First-principles data

| formula | space group | theory | result |
|---|---|---|---|
| EuI4Sr | #10 | r²SCAN+rVV10 | average atomic basin volume of strontium from Bader analysis 20.4 Å³; average atomic basin volume of europium from Bader analysis 22.3 Å³; average atomic basin volume of iodine from Bader analysis 55.0 Å³ |
| In2TiZr2 | #12 | r2SCAN meta-GGA | average atomic basin volume of zirconium from Bader analysis 19.8 Å³; average atomic basin volume of titanium from Bader analysis 15.5 Å³; average atomic basin volume of indium from Bader analysis 26.2 Å³ |
| Sc2NiPdGa4 | Amm2 | r2SCAN meta-GGA | average atomic basin volume of scandium from Bader analysis 11.4 Å³; average atomic basin volume of nickel from Bader analysis 16.2 Å³; average atomic basin volume of palladium from Bader analysis 20.8 Å³; average atomic basin volume of gallium from Bader analysis 17.2 Å³ |
| Cd2Cs2SrTe4 | #12 | r²SCAN+rVV10 | average atomic basin volume of cesium from Bader analysis 40.5 Å³; average atomic basin volume of strontium from Bader analysis 20.4 Å³; average atomic basin volume of cadmium from Bader analysis 23.4 Å³; average atomic basin volume of tellurium from Bader analysis 50.0 Å³ |
| Pd2RhY6 | #14 | r2SCAN meta-GGA | average atomic basin volume of yttrium from Bader analysis 22.1 Å³; average atomic basin volume of rhodium from Bader analysis 33.7 Å³; average atomic basin volume of palladium from Bader analysis 38.2 Å³ |
| TiAl2Si | I4/mmm | r2SCAN meta-GGA | average atomic basin volume of titanium from Bader analysis 11.1 Å³; average atomic basin volume of aluminum from Bader analysis 13.6 Å³; average atomic basin volume of silicon from Bader analysis 21.1 Å³ |
| FPSr | #63 | r2SCAN meta-GGA | average atomic basin volume of strontium from Bader analysis 17.0 Å³; average atomic basin volume of phosphorus from Bader analysis 26.6 Å³; average atomic basin volume of fluorine from Bader analysis 13.9 Å³ |
| Al12La2Pd7 | #174 | r2SCAN meta-GGA | average atomic basin volume of lanthanum from Bader analysis 22.0 Å³; average atomic basin volume of palladium from Bader analysis 28.9 Å³; average atomic basin volume of aluminum from Bader analysis 9.6 Å³ |
| DyPaPo4 | #44 | r²SCAN+rVV10 | average atomic basin volume of dysprosium from Bader analysis 18.5 Å³; average atomic basin volume of protactinium from Bader analysis 23.9 Å³; average atomic basin volume of polonium from Bader analysis 38.6 Å³ |
| Zr10MnSb5 | I422 | r2SCAN meta-GGA | average atomic basin volume of zirconium from Bader analysis 17.9 Å³; average atomic basin volume of manganese from Bader analysis 20.1 Å³; average atomic basin volume of antimony from Bader analysis 30.1 Å³ |
| Mg2Ni2Sn | Immm | r2SCAN meta-GGA | average atomic basin volume of magnesium from Bader analysis 6.3 Å³; average atomic basin volume of nickel from Bader analysis 21.6 Å³; average atomic basin volume of tin from Bader analysis 26.9 Å³ |
| As4Sc2YZr | #10 | r2SCAN meta-GGA | average atomic basin volume of yttrium from Bader analysis 14.8 Å³; average atomic basin volume of scandium from Bader analysis 11.2 Å³; average atomic basin volume of zirconium from Bader analysis 14.8 Å³; average atomic basin volume of arsenic from Bader analysis 29.7 Å³ |
| Ba2Pt4Zn3Sn | P-4m2 | r2SCAN meta-GGA | average atomic basin volume of barium from Bader analysis 24.2 Å³; average atomic basin volume of platinum from Bader analysis 25.8 Å³; average atomic basin volume of zinc from Bader analysis 14.4 Å³; average atomic basin volume of tin from Bader analysis 20.3 Å³ |
| AgNiS4 | P2/c | r2SCAN meta-GGA | average atomic basin volume of silver from Bader analysis 18.7 Å³; average atomic basin volume of nickel from Bader analysis 12.1 Å³; average atomic basin volume of sulfur from Bader analysis 20.5 Å³ |
| Mg14NbSb | #38 | r2SCAN meta-GGA | average atomic basin volume of magnesium from Bader analysis 16.8 Å³; average atomic basin volume of niobium from Bader analysis 61.6 Å³; average atomic basin volume of antimony from Bader analysis 44.9 Å³ |
| Al2As3K3 | #11 | r²SCAN+rVV10 | average atomic basin volume of potassium from Bader analysis 23.0 Å³; average atomic basin volume of aluminum from Bader analysis 7.5 Å³; average atomic basin volume of arsenic from Bader analysis 44.5 Å³ |